According to a mean-field microkinetic model on optB88-vdW//rev-vdW-DF2 (worse than guessing on published processes), thermal ALD, film: CoSi₂, starting surface: CoSi₂(111), Si-terminated, pulse sequence: Co(CH₂CHCH₂)(CO)₃, SiHCl₃, H₂ (doses: 10 Pa for 2 s then 100 Pa for 10 s then 100 Pa for 10 s, with 5 s purges) (remark: this model missed its lab check; growth from the precursor alone may be false; the model has no sink for the precursor's carbon, so any that stays limits growth; saturation is unsure, as dense layers rebuild the surface; no growth of CoSi2, with solid C favoured; that may be false, as this functional puts deposition too far uphill; not yet steady) has a net per-cycle Co growth at 100 °C of 0.00 atoms/nm², a net per-cycle Si growth at 100 °C of 0.00 atoms/nm², a net per-cycle Co growth at 200 °C of 0.076 atoms/nm² and a net per-cycle Si growth at 200 °C of 0.061 atoms/nm². At the a mean-field microkinetic model on optB88-vdW//rev-vdW-DF2 (worse than guessing on published processes) level, CoSi thermal ALD with alternating Co(CH₂CHCH₂)(CO)₃ and SiH₃CH₃ pulses, Co(CH₂CHCH₂)(CO)₃ first, on CoSi(100) with mixed Co–Si termination (doses: 10 Pa for 2 s then 100 Pa for 10 s, with 5 s purges) (remark: this model missed its lab check; growth from the precursor alone may be false; the model has no sink for the precursor's carbon, so any that stays limits growth; self-limited growth, off the film's composition, with solid C favoured) shows a net per-cycle Co growth at 200 °C of 1.0 atoms/nm² and a net per-cycle Si growth at 200 °C of 2.0 atoms/nm².